Relaxed structures from a DFT study of Mn on Zn's site in MgZnSe2 (P-4m2)

They can include metastable forms and reference structures, such as a clean host or a free molecule. Learned potentials proposed many of the starting structures, and made any amorphous part.

A periodic cell (Mg12MnSe24Zn11, charge +3, net moment 2 μB), relaxed in r2SCAN+rVV10:
48
Lattice="-4.0806 -8.1612 -5.8158 4.0806 -8.1612 5.8158 -8.1612 4.0806 5.8158" pbc="T T T"
Mn -2.049 -6.122 -2.918
Zn -6.246 -6.102 -2.789
Se -2.066 -8.149 -1.661
Se -6.131 -8.185 -1.559
Se -2.044 -4.096 -1.649
Se -2.039 -12.251 -1.508
Se -6.125 -4.044 -1.512
Mg -4.136 -8.146 0.014
Mg -8.177 -4.103 0.002
Mg -4.11 -4.118 0.024
Se -4.06 -10.185 1.509
Se -0.025 -10.184 1.527
Se -8.149 -6.123 1.536
Se -4.066 -6.133 1.532
Se -4.083 -2.057 1.501
Se -0.042 -2.062 1.499
Se 0.008 -14.276 1.628
Se -0.016 -6.129 1.555
Se -8.186 -2.028 1.652
Zn -10.222 -6.285 2.773
Zn -6.1 -10.187 2.878
Zn -2.068 -10.166 2.92
Zn -6.098 -6.143 2.909
Zn -2.055 -6.13 2.946
Zn -2.067 -2.085 2.91
Zn -5.981 -2.051 3.017
Se -6.093 -12.216 4.278
Se -6.116 -8.172 4.286
Se -2.048 -8.171 4.321
Se 2.054 -8.15 4.316
Se -6.133 -4.103 4.289
Se -2.054 -4.088 4.287
Se -6.111 0.019 4.273
Mg -0.005 -8.155 5.827
Mg -8.132 -8.118 5.794
Mg -4.101 -8.111 5.802
Mg -8.154 -4.052 5.819
Mg -4.076 -4.067 5.821
Mg -0.021 -4.057 5.812
Mg -8.132 -0.048 5.813
Mg -4.074 -0.016 5.827
Mg -8.114 4.051 5.789
Se 0.024 -6.103 7.327
Se -4.053 -6.111 7.365
Se -4.083 -2.041 7.363
Zn -6.118 -5.971 8.614
Zn -1.996 -6.088 8.725
Zn -6.116 -2.042 8.71

A periodic cell (Mg12MnSe24Zn11, charge +1, net moment 4 μB), relaxed in r2SCAN+rVV10:
48
Lattice="-4.0806 -8.1612 -5.8158 4.0806 -8.1612 5.8158 -8.1612 4.0806 5.8158" pbc="T T T"
Zn -6.153 -6.132 -2.885
Mn -2.044 -6.121 -2.898
Se -2.041 -12.231 -1.528
Se -6.141 -8.164 -1.519
Se -2.082 -8.163 -1.486
Se -6.104 -4.08 -1.535
Se -2.008 -4.069 -1.495
Mg -4.145 -8.162 0.05
Mg -8.171 -8.148 0.014
Mg 0.016 -8.147 0.028
Mg -8.158 -4.073 -0.033
Mg -4.099 -4.097 0.026
Se -0.022 -14.318 1.513
Se -4.074 -10.215 1.528
Se -0.003 -10.224 1.52
Se -8.16 -6.089 1.531
Se -4.089 -6.121 1.548
Se -8.145 -2.008 1.517
Se -4.078 -2.046 1.525
Se -0.019 -2.026 1.543
Se -0.011 -6.118 1.551
Zn -6.118 -10.205 2.89
Zn -2.042 -10.202 2.905
Zn -10.205 -6.136 2.861
Zn -6.126 -6.112 2.921
Zn -2.055 -6.119 2.928
Zn -6.093 -2.025 2.929
Zn -2.061 -2.046 2.932
Se -6.113 -12.242 4.268
Se -6.116 -8.168 4.273
Se -2.02 -8.17 4.277
Se 2.032 -8.176 4.275
Se -6.137 -4.07 4.292
Se -2.049 -4.082 4.297
Se -6.114 0.015 4.289
Mg -8.144 -8.164 5.787
Mg 0 -8.171 5.817
Mg -4.063 -8.134 5.765
Mg -4.089 -4.067 5.813
Mg -0.008 -4.079 5.812
Mg -8.111 0.003 5.859
Se -4.066 -6.121 7.33
Se 0.012 -6.124 7.326
Se -4.087 -2.032 7.347
Zn -6.104 -6.099 8.665
Zn -2.021 -6.122 8.709
Zn -6.119 -2.04 8.713
Mg -4.077 -4.116 11.582

A periodic cell (Mg12MnSe24Zn11, charge -1, net moment 4 μB), relaxed in r2SCAN+rVV10:
48
Lattice="-4.0806 -8.1612 -5.8158 4.0806 -8.1612 5.8158 -8.1612 4.0806 5.8158" pbc="T T T"
Zn -6.151 -6.119 -2.923
Mn -2.047 -6.119 -2.913
Se -2.044 -12.258 -1.522
Se -6.125 -8.168 -1.527
Se -2.043 -8.206 -1.503
Se -6.131 -4.074 -1.529
Se -2.049 -4.037 -1.503
Mg -0.005 -12.244 0.002
Mg -8.154 -8.161 0.005
Mg -4.081 -8.165 -0.006
Mg -8.155 -4.075 0.012
Mg -4.086 -4.077 -0.007
Mg -0.009 -4.072 -0.011
Se -0.058 -14.277 1.501
Se -4.095 -10.205 1.523
Se -0.015 -10.198 1.52
Se -8.141 -6.125 1.527
Se -4.075 -6.121 1.522
Se 0.006 -6.12 1.513
Se -8.112 -2.035 1.502
Se -4.051 -2.037 1.515
Se 0.013 -2.039 1.518
Zn -6.121 -10.204 2.921
Zn -2.049 -10.199 2.902
Zn 2.021 -10.184 2.926
Zn -10.191 -6.137 2.919
Zn -6.108 -6.122 2.914
Zn -2.028 -6.119 2.897
Zn -6.092 -2.041 2.884
Zn -2.017 -2.04 2.896
Se -6.125 -12.237 4.306
Se -6.116 -8.162 4.298
Se -2.042 -8.155 4.281
Se 2.029 -8.138 4.292
Se -6.105 -4.082 4.296
Se -2.034 -4.081 4.282
Se -6.113 -0.002 4.299
Mg -4.07 -8.158 5.824
Mg -0.01 -8.154 5.816
Mg 4.066 -8.152 5.82
Mg -8.163 -4.086 5.804
Mg -4.067 -4.087 5.817
Mg -0.003 -4.087 5.817
Se -4.091 -6.115 7.348
Se -0.044 -6.12 7.346
Se -4.075 -2.045 7.342
Zn -2.066 -6.119 8.745
Zn -6.12 -2.037 8.721

A periodic cell (Mg12MnSe24Zn11, net moment 5 μB), relaxed in r2SCAN+rVV10:
48
Lattice="-4.0806 -8.1612 -5.8158 4.0806 -8.1612 5.8158 -8.1612 4.0806 5.8158" pbc="T T T"
Zn -6.153 -6.127 -2.912
Mn -2.041 -6.124 -2.902
Se -2.051 -12.25 -1.53
Se -6.127 -8.163 -1.526
Se -2.046 -8.222 -1.481
Se -6.115 -4.086 -1.535
Se -2.04 -4.018 -1.491
Mg -0.01 -12.24 -0.015
Mg -8.161 -8.155 0.005
Mg -4.099 -8.171 0.018
Mg 0.008 -8.171 0.012
Mg -8.149 -4.084 -0.011
Mg -4.089 -4.072 0.01
Mg 0.008 -4.07 0.012
Se -0.061 -14.285 1.49
Se -4.084 -10.212 1.534
Se 0.001 -10.212 1.525
Se -8.158 -6.115 1.528
Se -4.083 -6.118 1.527
Se -0.001 -6.12 1.521
Se -8.1 -2.034 1.49
Se -4.07 -2.032 1.528
Se 0.006 -2.033 1.532
Zn -6.121 -10.202 2.912
Zn -2.036 -10.205 2.905
Zn -10.198 -6.138 2.907
Zn -6.121 -6.116 2.913
Zn -2.039 -6.118 2.901
Zn -6.094 -2.032 2.916
Zn -2.034 -2.043 2.908
Se -6.121 -12.24 4.293
Se -6.121 -8.159 4.291
Se -2.033 -8.159 4.276
Se 2.034 -8.152 4.282
Se -6.12 -4.076 4.292
Se -2.043 -4.081 4.287
Se -6.119 0.007 4.295
Mg -0.002 -8.161 5.81
Mg 4.071 -8.171 5.803
Mg -4.068 -8.148 5.8
Mg -4.08 -4.074 5.816
Mg -0.006 -4.082 5.815
Se -4.082 -6.115 7.338
Se -0.021 -6.123 7.336
Se -4.079 -2.036 7.343
Zn -6.122 -6.099 8.714
Zn -2.048 -6.117 8.727
Zn -6.121 -2.039 8.719

A periodic cell (Mg12MnSe24Zn11, charge +2, net moment 3 μB), relaxed in r2SCAN+rVV10 with forces of up to 0.13 eV/Å left:
48
Lattice="-4.0806 -8.1612 -5.8158 4.0806 -8.1612 5.8158 -8.1612 4.0806 5.8158" pbc="T T T"
Zn -6.267 -6.109 -2.818
Se -2.058 -8.148 -1.636
Se -2.067 -4.096 -1.627
Se -2.042 -12.249 -1.511
Se -6.142 -8.178 -1.539
Se -6.148 -4.045 -1.513
Mg -8.154 -8.176 0.015
Mg -4.13 -8.142 -0.009
Mg -8.172 -4.098 0.012
Mg -4.128 -4.111 0.009
Se -4.065 -10.179 1.501
Se -0.036 -10.175 1.514
Se -8.131 -6.125 1.539
Se -4.068 -6.132 1.524
Se -0.02 -6.129 1.539
Se -4.043 -2.056 1.494
Se -0.024 -2.065 1.5
Se -0.051 -14.27 1.642
Se -8.118 -2.032 1.65
Zn -10.202 -6.249 2.786
Zn -6.101 -10.195 2.881
Zn -2.07 -10.173 2.916
Zn -6.09 -6.148 2.92
Zn -2.057 -6.126 2.938
Zn -2.045 -2.065 2.919
Mn -10.205 -2.04 2.854
Zn -5.966 -2.048 2.986
Se -6.11 -12.211 4.303
Se -6.112 -8.184 4.304
Se -2.046 -8.168 4.311
Se 2.042 -8.152 4.307
Se -6.096 -4.104 4.293
Se -2.041 -4.086 4.287
Se -6.101 0.011 4.294
Mg -0.012 -8.154 5.828
Mg -8.145 -8.127 5.804
Mg -4.083 -8.124 5.814
Mg -8.133 -4.051 5.792
Mg -4.059 -4.074 5.823
Mg -0.021 -4.064 5.818
Mg -8.137 -0.042 5.794
Mg -8.141 4.06 5.807
Se -0.021 -6.106 7.333
Se -4.06 -6.114 7.366
Se -4.079 -2.044 7.362
Zn -6.128 -6.003 8.615
Zn -2.022 -6.098 8.749
Zn -6.119 -2.04 8.699

A periodic cell (Mg24MnSe48Zn23, charge +1, net moment 4 μB), relaxed in r2SCAN+rVV10:
96
Lattice="0 8.1612 11.6317 8.1612 -12.2419 0 8.1612 12.2419 0" pbc="T T T"
Mg 4.087 -4.067 0.001
Mg 8.166 -4.085 0.002
Mg 8.167 0.004 0.002
Mg 12.252 4.081 0.002
Se 8.137 -10.22 1.518
Se 8.173 -6.149 1.53
Se 4.077 -2.01 1.531
Se 8.162 -2.042 1.526
Se 12.242 -2.041 1.527
Se 8.166 2.044 1.527
Se 12.239 2.039 1.527
Se 4.11 2.051 1.52
Se 4.092 6.111 1.518
Se 8.168 6.123 1.519
Se 12.249 6.128 1.521
Se 8.157 10.215 1.522
Zn 6.122 -6.122 2.901
Zn 10.218 -6.106 2.872
Zn 6.124 -2.036 2.902
Zn 10.201 -2.041 2.899
Mn 2.04 2.039 2.921
Zn 10.202 2.04 2.904
Zn 14.256 2.034 2.917
Zn 6.15 2.051 2.92
Zn 6.133 6.124 2.898
Zn 10.208 6.126 2.892
Zn 6.118 10.203 2.903
Zn 10.196 10.19 2.874
Se 6.124 -4.08 4.271
Se 10.207 -4.093 4.279
Se 6.101 0.005 4.279
Se 10.193 -0.004 4.284
Se 14.279 -0.001 4.287
Se 2.06 4.1 4.324
Se 6.128 4.089 4.285
Se 10.21 4.088 4.279
Se 14.303 4.077 4.276
Se 6.124 8.161 4.273
Se 10.206 8.175 4.279
Se 10.186 12.222 4.324
Mg 8.156 -4.084 5.8
Mg 4.093 0.011 5.833
Mg 8.148 0.003 5.807
Mg 12.23 0.001 5.813
Mg 4.118 4.087 5.841
Mg 8.173 4.086 5.813
Mg 12.253 4.084 5.803
Mg 16.313 4.079 5.829
Mg 4.09 8.161 5.804
Mg 8.159 8.159 5.802
Mg 12.253 8.166 5.802
Mg 8.124 12.238 5.844
Se 8.173 -6.116 7.336
Se 8.162 -2.044 7.327
Se 8.156 2.04 7.341
Se 12.251 2.045 7.339
Se 4.085 6.131 7.344
Se 8.164 6.124 7.34
Se 12.24 6.124 7.33
Se 4.085 10.2 7.334
Se 8.171 10.189 7.34
Se 12.233 10.201 7.334
Se 8.176 14.286 7.345
Se 4.083 2.044 7.355
Zn 6.121 -2.041 8.702
Zn 10.202 -2.039 8.7
Zn 6.129 2.04 8.737
Zn 10.203 2.043 8.708
Zn 2.045 6.122 8.718
Zn 6.126 6.126 8.724
Zn 10.205 6.125 8.716
Zn 14.283 6.124 8.701
Zn 6.125 10.197 8.712
Zn 10.204 10.201 8.726
Zn 6.127 14.286 8.719
Zn 10.207 14.281 8.741
Se 6.128 -0.015 10.1
Se 10.207 -0.005 10.094
Se 2.047 4.09 10.106
Se 6.128 4.086 10.106
Se 10.202 4.078 10.098
Se 14.283 4.089 10.092
Se 2.04 8.172 10.097
Se 6.129 8.168 10.104
Se 10.207 8.16 10.103
Se 14.274 8.162 10.082
Se 6.134 12.239 10.09
Se 10.214 12.237 10.108
Mg 8.15 -4.091 11.592
Mg 8.169 -0.01 11.609
Mg 12.245 4.09 11.62
Mg 4.083 8.17 11.607
Mg 12.246 8.164 11.628
Mg 4.096 12.248 11.596
Mg 8.169 12.24 11.626
Mg 8.161 16.322 11.621

A periodic cell (Mg24MnSe48Zn23, net moment 5 μB), relaxed in r2SCAN+rVV10:
96
Lattice="0 8.1612 11.6317 8.1612 -12.2419 0 8.1612 12.2419 0" pbc="T T T"
Mg 4.081 -4.08 0.001
Mg 8.16 -4.082 0.001
Mg 12.243 -4.08 0
Mg 8.163 0.001 0.002
Mg 12.241 0 -0.001
Mg 8.162 8.16 0
Se 8.112 -10.205 1.499
Se 8.163 -6.125 1.524
Se 4.079 -2.039 1.528
Se 8.162 -2.04 1.525
Se 12.244 -2.04 1.526
Se 4.131 2.042 1.503
Se 8.174 2.041 1.526
Se 12.23 2.039 1.525
Se 4.082 6.12 1.524
Se 8.161 6.118 1.524
Se 12.243 6.118 1.524
Se 8.163 10.2 1.527
Zn 6.122 -6.124 2.905
Zn 10.203 -6.095 2.9
Zn 6.122 -2.042 2.907
Zn 10.202 -2.033 2.904
Mn 2.04 2.035 2.917
Zn 6.146 2.042 2.913
Zn 10.202 2.038 2.91
Zn 14.258 2.035 2.908
Zn 6.122 6.12 2.906
Zn 10.202 6.109 2.902
Zn 6.122 10.2 2.907
Zn 10.202 10.174 2.909
Se 6.122 -4.083 4.288
Se 10.202 -4.064 4.288
Se 6.12 -0.001 4.29
Se 10.2 0.002 4.291
Se 14.28 -0.003 4.29
Se 2.041 4.137 4.315
Se 6.122 4.081 4.29
Se 10.203 4.074 4.289
Se 14.283 4.077 4.287
Se 10.203 8.138 4.288
Se 6.121 8.159 4.288
Se 10.2 12.183 4.322
Mg 8.155 -8.148 5.822
Mg 8.162 -4.081 5.815
Mg 4.087 -0.012 5.827
Mg 8.16 -0.002 5.817
Mg 12.239 -0.002 5.817
Mg 4.086 4.094 5.824
Mg 8.164 4.079 5.814
Mg 12.242 4.078 5.813
Mg 4.08 8.162 5.815
Mg 8.162 8.156 5.813
Mg 12.243 8.156 5.814
Mg 8.151 12.229 5.828
Se 8.162 -2.042 7.344
Se 4.078 2.043 7.333
Se 8.162 2.04 7.341
Se 12.242 2.039 7.342
Se 8.164 6.116 7.34
Se 12.241 6.115 7.339
Se 4.082 10.2 7.345
Se 8.157 10.191 7.348
Se 12.247 10.191 7.348
Se 8.166 14.285 7.332
Se 8.158 -6.114 7.351
Se 4.086 6.129 7.351
Zn 6.123 -2.045 8.725
Zn 10.202 -2.043 8.724
Zn 6.118 2.042 8.716
Zn 10.202 2.037 8.724
Zn 2.041 6.122 8.726
Zn 6.127 6.118 8.724
Zn 10.203 6.118 8.722
Zn 14.278 6.118 8.722
Zn 6.12 10.196 8.727
Zn 10.202 10.196 8.723
Zn 6.126 14.285 8.716
Zn 10.202 14.281 8.72
Se 6.115 0.003 10.095
Se 10.202 -0.004 10.108
Se 2.042 4.079 10.104
Se 6.121 4.078 10.104
Se 10.202 4.078 10.106
Se 14.283 4.079 10.104
Se 2.042 8.162 10.111
Se 6.127 8.154 10.104
Se 10.202 8.157 10.106
Se 14.277 8.154 10.101
Se 6.128 12.247 10.095
Se 10.204 12.24 10.101
Mg 8.151 0.001 11.621
Mg 4.09 8.157 11.626
Mg 16.313 8.153 11.622
Mg 4.092 12.246 11.621
Mg 8.163 12.24 11.628
Mg 12.242 12.239 11.629

A periodic cell (Mg12MnSe24Zn11, charge +2, net moment 3 μB), relaxed in HSE06:
48
Lattice="-4.0806 -8.1612 -5.8158 4.0806 -8.1612 5.8158 -8.1612 4.0806 5.8158" pbc="T T T"
Zn -6.269 -6.111 -2.818
Se -2.058 -8.179 -1.615
Se -2.066 -4.06 -1.611
Se -2.041 -12.254 -1.503
Se -6.137 -8.181 -1.531
Se -6.146 -4.046 -1.507
Mg -8.153 -8.176 0.013
Mg -4.128 -8.144 -0.004
Mg -8.174 -4.096 0.017
Mg -4.127 -4.112 0.012
Se -4.076 -10.182 1.501
Se -0.037 -10.18 1.504
Se -8.127 -6.126 1.534
Se -4.069 -6.133 1.52
Se -0.014 -6.129 1.524
Se -4.039 -2.055 1.485
Se -0.02 -2.064 1.494
Se -0.072 -14.272 1.622
Se -8.098 -2.031 1.633
Zn -10.199 -6.251 2.784
Mn -10.205 -2.039 2.841
Zn -6.107 -10.193 2.895
Zn -2.074 -10.173 2.914
Zn -6.088 -6.142 2.925
Zn -2.051 -6.124 2.929
Zn -2.043 -2.066 2.916
Zn -5.963 -2.047 2.979
Se -6.109 -12.215 4.313
Se -6.109 -8.176 4.315
Se -2.049 -8.164 4.313
Se 2.04 -8.15 4.32
Se -6.097 -4.097 4.301
Se -2.039 -4.087 4.292
Se -6.104 0.005 4.302
Mg -0.019 -8.153 5.831
Mg -8.14 -8.132 5.802
Mg -4.081 -8.126 5.818
Mg -8.131 -4.052 5.788
Mg -4.059 -4.073 5.822
Mg -0.023 -4.066 5.822
Mg -8.137 -0.04 5.791
Mg -8.137 4.061 5.806
Se -0.03 -6.106 7.331
Se -4.064 -6.113 7.357
Se -4.077 -2.044 7.355
Zn -6.131 -5.996 8.61
Zn -6.119 -2.044 8.692
Zn -2.03 -6.101 8.755

A periodic cell (Mg12MnSe24Zn11, charge +1, net moment 4 μB), relaxed in HSE06:
48
Lattice="-4.0806 -8.1612 -5.8158 4.0806 -8.1612 5.8158 -8.1612 4.0806 5.8158" pbc="T T T"
Zn -6.16 -6.135 -2.893
Se -2.042 -12.229 -1.521
Se -6.135 -8.164 -1.513
Se -2.076 -8.168 -1.469
Se -6.104 -4.089 -1.531
Se -2.015 -4.068 -1.482
Mg -8.171 -8.145 0.011
Mg -8.156 -4.067 -0.03
Mg -4.104 -4.093 0.03
Mg -4.145 -8.166 0.055
Se -0.034 -14.316 1.506
Se -4.078 -10.218 1.528
Se -0.004 -10.23 1.512
Se -8.164 -6.087 1.524
Se -4.086 -6.12 1.54
Se -0.003 -6.116 1.538
Se -8.128 -2.013 1.51
Se -4.074 -2.044 1.521
Se -0.016 -2.019 1.534
Zn -6.123 -10.204 2.898
Zn -2.043 -10.204 2.911
Zn -10.206 -6.133 2.86
Zn -6.127 -6.109 2.919
Zn -2.047 -6.116 2.924
Mn -10.202 -2.041 2.897
Zn -6.089 -2.025 2.927
Zn -2.058 -2.046 2.93
Se -6.113 -12.24 4.282
Se -6.115 -8.162 4.28
Se -2.023 -8.165 4.282
Se 2.032 -8.181 4.279
Se -6.136 -4.07 4.299
Se -2.048 -4.081 4.303
Se -6.118 0.014 4.296
Mg -8.14 -8.172 5.785
Mg -0.003 -8.172 5.819
Mg -4.066 -8.142 5.771
Mg -8.139 -4.069 5.845
Mg -4.089 -4.065 5.813
Mg -0.012 -4.082 5.816
Mg -8.111 0.007 5.854
Se -4.067 -6.123 7.322
Se -0.001 -6.126 7.321
Se -4.085 -2.028 7.337
Zn -6.105 -6.106 8.659
Zn -2.026 -6.118 8.716
Zn -6.115 -2.041 8.71
Mg -4.075 -4.109 11.583

A periodic cell (Mg12MnSe24Zn11, net moment 5 μB), relaxed in HSE06:
48
Lattice="-4.0806 -8.1612 -5.8158 4.0806 -8.1612 5.8158 -8.1612 4.0806 5.8158" pbc="T T T"
Zn -6.153 -6.127 -2.91
Mn -2.041 -6.125 -2.902
Se -2.052 -12.251 -1.525
Se -6.126 -8.164 -1.52
Se -2.047 -8.223 -1.475
Se -6.115 -4.086 -1.529
Se -2.04 -4.018 -1.485
Mg -0.01 -12.239 -0.015
Mg -8.16 -8.156 0.004
Mg -4.099 -8.171 0.018
Mg 0.009 -8.171 0.012
Mg -8.148 -4.084 -0.012
Mg -4.09 -4.072 0.01
Mg 0.009 -4.07 0.012
Se -0.063 -14.285 1.485
Se -4.083 -10.213 1.529
Se -0.001 -10.212 1.52
Se -8.159 -6.116 1.523
Se -4.082 -6.119 1.521
Se -0.002 -6.12 1.516
Se -8.101 -2.035 1.485
Se -4.069 -2.032 1.523
Se 0.004 -2.034 1.527
Zn -6.121 -10.201 2.911
Zn -2.037 -10.205 2.908
Zn -10.199 -6.139 2.907
Zn -6.121 -6.116 2.912
Zn -2.039 -6.118 2.904
Zn -6.094 -2.031 2.914
Zn -2.035 -2.043 2.91
Se -6.12 -12.239 4.298
Se -6.12 -8.159 4.295
Se -2.032 -8.159 4.281
Se 2.033 -8.152 4.287
Se -6.119 -4.075 4.296
Se -2.042 -4.082 4.293
Se -6.118 0.008 4.299
Mg -0.003 -8.162 5.81
Mg 4.072 -8.171 5.803
Mg -4.066 -8.148 5.8
Mg -4.079 -4.074 5.816
Mg -0.007 -4.082 5.815
Se -4.083 -6.115 7.333
Se -0.02 -6.123 7.33
Se -4.08 -2.036 7.338
Zn -6.123 -6.099 8.714
Zn -2.047 -6.116 8.725
Zn -6.122 -2.039 8.719

A periodic cell (Mg12MnSe24Zn11, charge +3, net moment 2 μB), relaxed in HSE06:
48
Lattice="-4.0806 -8.1612 -5.8158 4.0806 -8.1612 5.8158 -8.1612 4.0806 5.8158" pbc="T T T"
Zn -6.25 -6.104 -2.808
Se -6.139 -8.181 -1.553
Se -2.069 -8.194 -1.637
Se -2.041 -4.04 -1.63
Se -2.049 -12.261 -1.505
Se -6.131 -4.046 -1.51
Mg -8.147 -8.178 0.023
Mg -4.14 -8.152 0.015
Mg -8.168 -4.105 0.02
Mg -4.114 -4.116 0.017
Se -4.071 -10.187 1.506
Se -0.031 -10.18 1.516
Se -8.132 -6.131 1.536
Se -4.067 -6.134 1.518
Se -0.024 -6.131 1.527
Se -4.063 -2.056 1.492
Se -0.025 -2.065 1.498
Se -0.06 -14.274 1.605
Se -8.122 -2.027 1.641
Zn -10.203 -6.261 2.791
Zn -6.108 -10.191 2.894
Zn -2.071 -10.171 2.917
Zn -6.091 -6.15 2.921
Zn -2.055 -6.134 2.935
Zn -2.047 -2.071 2.918
Mn -10.219 -2.037 2.878
Zn -5.976 -2.052 3.01
Se -6.094 -12.214 4.306
Se -6.112 -8.177 4.309
Se -2.049 -8.17 4.316
Se 2.047 -8.142 4.316
Se -6.116 -4.107 4.294
Se -2.052 -4.089 4.28
Se -6.096 0.014 4.287
Mg -0.015 -8.153 5.826
Mg -8.14 -8.121 5.796
Mg -4.088 -8.112 5.813
Mg -8.145 -4.059 5.798
Mg -4.066 -4.066 5.819
Mg -0.031 -4.059 5.819
Mg -8.127 -0.038 5.8
Mg -8.125 4.055 5.797
Se -0.01 -6.106 7.327
Se -4.051 -6.101 7.355
Se -4.079 -2.045 7.358
Zn -6.12 -5.982 8.609
Zn -6.124 -2.041 8.679
Zn -2.018 -6.091 8.752

A periodic cell (Mg12MnSe24Zn11, charge -1, net moment 4 μB), relaxed in HSE06:
48
Lattice="-4.0806 -8.1612 -5.8158 4.0806 -8.1612 5.8158 -8.1612 4.0806 5.8158" pbc="T T T"
Zn -6.154 -6.121 -2.916
Mn -2.05 -6.122 -2.917
Se -2.043 -12.258 -1.518
Se -6.12 -8.165 -1.518
Se -2.04 -8.206 -1.493
Se -6.127 -4.078 -1.52
Se -2.046 -4.037 -1.497
Mg -0.002 -12.24 -0.004
Mg -8.155 -8.159 0.004
Mg -4.084 -8.166 0.003
Mg -8.158 -4.08 0.005
Mg -4.088 -4.077 0.001
Mg -0.002 -4.069 -0.002
Se -0.059 -14.279 1.492
Se -4.094 -10.205 1.519
Se -0.008 -10.204 1.517
Se -8.146 -6.121 1.522
Se -4.075 -6.12 1.515
Se 0.006 -6.119 1.502
Se -8.112 -2.036 1.498
Se -4.054 -2.037 1.514
Se 0.017 -2.034 1.516
Zn -6.125 -10.204 2.917
Zn -2.048 -10.202 2.904
Zn 2.025 -10.18 2.919
Zn -10.19 -6.139 2.914
Zn -6.109 -6.118 2.912
Zn -2.029 -6.119 2.896
Zn -6.089 -2.035 2.896
Zn -2.017 -2.039 2.901
Se -6.125 -12.241 4.307
Se -6.118 -8.16 4.3
Se -2.043 -8.156 4.287
Se 2.032 -8.139 4.298
Se -6.111 -4.079 4.3
Se -2.037 -4.082 4.29
Se -6.118 0.001 4.309
Mg -4.074 -8.155 5.817
Mg -0.01 -8.155 5.816
Mg 4.071 -8.158 5.814
Mg -8.155 -4.089 5.813
Mg -4.072 -4.086 5.817
Mg -0.004 -4.085 5.817
Se -4.093 -6.119 7.34
Se -0.04 -6.12 7.338
Se -4.079 -2.042 7.332
Zn -2.065 -6.122 8.739
Zn -6.122 -2.039 8.715

A periodic cell (Mg12MnSe24Zn11, charge +3, net moment 2 μB), relaxed in DD-RSH-CAM with forces of up to 0.10 eV/Å left:
48
Lattice="-4.0806 -8.1612 -5.8158 4.0806 -8.1612 5.8158 -8.1612 4.0806 5.8158" pbc="T T T"
Zn -6.149 -6.116 -2.892
Se -2.055 -12.256 -1.511
Se -6.141 -8.158 -1.508
Se -2.084 -8.22 -1.485
Se -6.099 -4.076 -1.517
Se -2.056 -4.001 -1.473
Mg -4.091 -12.229 0
Mg -4.124 -8.169 0.024
Mg -8.129 -4.101 -0.009
Mg -4.103 -4.072 0.023
Mg 0.007 -4.066 0.012
Se -0.083 -14.289 1.464
Se -4.095 -10.212 1.545
Se -0.024 -10.202 1.496
Se -8.137 -6.133 1.525
Se -4.076 -6.126 1.529
Se -0.015 -6.125 1.496
Se -8.098 -2.042 1.483
Se -4.063 -2.03 1.534
Se 0.007 -2.031 1.522
Zn -6.131 -10.211 2.93
Zn -2.046 -10.188 2.899
Zn -10.183 -6.139 2.858
Zn -6.107 -6.138 2.919
Zn -2.034 -6.108 2.893
Mn -10.21 -2.02 2.882
Zn -6.081 -2.042 2.938
Zn -2.01 -2.033 2.92
Se -6.095 -12.252 4.33
Se -6.104 -8.172 4.325
Se -2.023 -8.155 4.3
Se 2.039 -8.161 4.299
Se -6.124 -4.09 4.301
Se -2.047 -4.082 4.304
Se -6.128 -0.005 4.316
Mg 0 -8.153 5.806
Mg -8.15 -8.135 5.785
Mg -4.05 -8.137 5.798
Mg -8.152 -4.074 5.805
Mg -4.077 -4.075 5.811
Mg -4.09 -0.015 5.828
Se -4.075 -6.116 7.334
Se -0.024 -6.118 7.338
Se -4.077 -2.056 7.352
Zn -6.135 -6.09 8.649
Zn -6.141 -2.033 8.661
Zn -2.05 -6.121 8.752
Mg -4.071 -4.103 11.599

A periodic cell (Mg12MnSe24Zn11, charge +2, net moment 3 μB), relaxed in DD-RSH-CAM:
48
Lattice="-4.0806 -8.1612 -5.8158 4.0806 -8.1612 5.8158 -8.1612 4.0806 5.8158" pbc="T T T"
Zn -6.152 -6.118 -2.864
Se -2.053 -12.249 -1.505
Se -6.144 -8.162 -1.516
Se -2.085 -8.219 -1.47
Se -6.1 -4.073 -1.525
Se -2.053 -4.02 -1.482
Mg -4.099 -12.227 0.012
Mg -8.136 -4.11 -0.02
Mg -4.119 -4.075 0.041
Mg -4.145 -8.171 0.058
Se -0.064 -14.286 1.469
Se -4.092 -10.212 1.523
Se -0.018 -10.209 1.506
Se -8.144 -6.123 1.519
Se -4.075 -6.116 1.509
Se -0.015 -6.118 1.502
Se -8.107 -2.04 1.471
Se -4.08 -2.029 1.514
Se -0.017 -2.031 1.522
Zn -10.194 -6.152 2.846
Zn -6.123 -10.203 2.925
Zn -2.063 -10.188 2.913
Zn -6.1 -6.131 2.919
Zn -2.05 -6.116 2.911
Mn -10.193 -2.041 2.897
Zn -2.045 -2.047 2.939
Zn -6.077 -2.04 2.954
Se -6.101 -12.241 4.318
Se -6.097 -8.164 4.312
Se -2.012 -8.155 4.29
Se 2.033 -8.159 4.3
Se -6.129 -4.088 4.305
Se -2.046 -4.085 4.305
Se -6.121 0.008 4.304
Mg -0.008 -8.156 5.822
Mg -8.137 -8.136 5.775
Mg -4.039 -8.134 5.781
Mg -8.144 -4.08 5.821
Mg -4.076 -4.07 5.811
Mg -8.14 0.009 5.831
Mg -4.088 -0.009 5.837
Se -4.061 -6.118 7.322
Se -0.002 -6.117 7.317
Se -4.077 -2.048 7.339
Zn -6.121 -6.086 8.646
Zn -2.031 -6.109 8.748
Zn -6.131 -2.037 8.664
Mg -4.072 -4.11 11.593
